First-principles data

crystal; case; method; remark; result
SiMe2(NMe2)2 adsorbed on Mo(110), with half a layer of O in threefold hollows (2×1); coverage 0.89 per nm², intact; rev-vdW-DF2; -; d_min(N_ads-Mo_surf) 2.37 Å
clean (100)-oriented TiN surface; "reaction Mo(NMe2)4 → C8H23MoN4* + H* (by C-H scission, on the surface's metal atoms; Mo(NMe2)4 = tetrakis(dimethylamido)molybdenum) at a full inhibitor layer of bis(dimethylamino)dimethylsilane (bound by SiMe2(NMe2)2 → SiC4H12N* + C2H6N*; 1.1 per nm²), less one molecule per cell,, 1.78 nm² cell, gas at 10 Pa"; transition-state theory on r2SCAN+rVV10; "not checked against measurements; with estimated vibrations"; "log10 of the net turnover frequency in s⁻¹ at 150 °C, neglecting competing reactions -15.3; log10 of the net turnover frequency in s⁻¹ at 250 °C, neglecting competing reactions -9.9; log10 of the net turnover frequency in s⁻¹ at 350 °C, neglecting competing reactions -6.2"
dissociation of adsorbed C₂H₅ into adsorbed CH₃CH and H on W(110); -; harmonic transition-state theory on r2SCAN+rVV10//rev-vdW-DF2; the same calculation in rev-vdW-DF2 missed its lab check on barriers; "log10 of the rate constant of the forward reaction in s⁻¹ at 200 °C 9.5; log10 of the rate constant of the forward reaction in s⁻¹ at 300 °C 10.2; log10 of the rate constant of the forward reaction in s⁻¹ at 400 °C 10.6; lg(k_rev/s⁻¹) at 300 °C, site-normalised, unit coverages 4.1"
H-passivated Si(100)-2×1 with each dimer atom bonded to one H; reaction Si-H* + Ge2H6 → Si-GeH3* + GeH4, 1.18 nm² cell, gas at 10 Pa; transition-state theory on ωB97M-V//r2SCAN+rVV10; "r2SCAN+rVV10 missed its lab check on sticking probabilities; with estimated vibrations"; log10[k(250 °C)/s⁻¹] for the adsorbed precursor state reacting -13.5